Calculations on an ultrathin sheet of PbSiAs2 (No. 160) (3 ML) with PBE+D3(BJ) yield a mean nearest-neighbour (NN) spacing of 2.460 Å, a separation of the outermost nuclei along the surface normal of 22.29 Å and an avg. interlayer spacing of 8.699 Å. With MACE-MPA-0 (machine-learned potential), we obtain for ordered Hf0.2Zr0.8O2 (No. 87) a single-crystal elastic constant C44 of 40.84 GPa. With SCAN, we obtain for the (010) surface of monoclinic HfO2 (P21/c) (5.2 Å film) (remark: doubtful: it includes the strain energy of another functional's geometry) a γ_surf of 2.81 J m⁻². With GGA-PBEsol, we obtain for the (001) face of ordoñezite (ZnSb2O6) (slab thickness = 18.7 Å) a mean nearest-neighbour (NN) spacing of 1.977 Å, a separation of the film's two opposite outermost atomic planes of 17.77 Å and a shortest interatomic contact of 1.882 Å. Calculations on ilmenite-type NbLiO3 with GGA-PBEsol yield a calculated bandgap of 3.95 eV. When NbLiO3 (R3c) is measured, the optical gap is 3.7 eV (298 K). With GFN1-xTB (tight binding), we obtain for ordered InAs0.5P0.5 (No. 156) a Hill shear modulus of 19.52 GPa, a polycrystalline Young's modulus (Hill) of 52.88 GPa, a single-crystal elastic constant C11 of 88.09 GPa, a single-crystal elastic constant C12 of 48.82 GPa, a single-crystal elastic constant C13 of 40.55 GPa and a single-crystal elastic constant C33 of 109.5 GPa. Calculations on ordered In0.5Ga0.5Se (No. 8) with PBE+D3(BJ) yield an avg. interlayer spacing of 8.126 Å. With RPBE, we obtain for the (100) face of ordered Ga0.2Al0.8As (No. 44) (slab thickness = 4.1 Å) an IP of 5.38 eV. Calculations on the (111) face of Tl (No. 229) (slab thickness = 12.6 Å) with GGA-PBE (remark: doubtful) yield an electronic density of states near the Fermi level (within about 0.2 eV) of 0.498 states/eV per atom. With DFT-LDA, we obtain for the (11-20) face of AlB2-type ZrB2 (No. 191) (slab thickness = 6.3 Å) a mean nearest-neighbour (NN) spacing of 1.973 Å, a separation of the film's two opposite outermost atomic planes of 4.861 Å and a shortest interatomic contact of 1.715 Å. Calculations on the (11-20) face of IrRu (No. 166) (slab thickness = 4.0 Å) with DFT-LDA yield an E_vac − EF of 4.69 eV. With PBE+D3, we obtain for a substitutional Zn impurity at the Na site in nitratine (NaNO3) (1 of 8 replaced) (remark: doubtful: the moment doesn't fit the electron count, so bands are partly filled on this k-mesh) a calculated largest energy gap near the Fermi level of 2.769 eV and a calculated HOMO-LUMO gap of 0.000 eV.